monoclinic WMo₂S₆ (space group Cm, #8), [010] axis strained uniaxially by -1.5% by GFN1-xTB (tight binding) → atomic volume 17.2 Å³ per atom
rhombohedral ordered KTa₀.₅Nb₀.₅O₃ (space group R3m, #160), +4.5% biaxial strain parallel to (0001) by PW91 → atomic volume 14.2 Å³ per atom